| crystal | space group | method | result |
|---|---|---|---|
| Ca-Y-Cu compound CaY₄Cu₅ | P4/mmm, No. 123 | r2SCAN meta-GGA | field gradient Vzz (Ca) -1.16 ×10²¹ V/m²; field gradient's asymmetry (Ca) 0.00; quadrupole coupling size (Ca) 1.15 MHz; highest NQR line (Ca) 0.246 MHz |
| Mg-Ga-Al compound Mg₂Ga₄Al | I4/mmm, No. 139 | r2SCAN meta-GGA | field gradient Vzz (Mg) -0.15 ×10²¹ V/m²; field gradient's asymmetry (Mg) 0.36; quadrupole coupling size (Mg) 0.738 MHz; highest NQR line (Mg) 0.216 MHz; field gradient Vzz (Ga) 3.49 ×10²¹ V/m²; field gradient's asymmetry (Ga) 0.72 |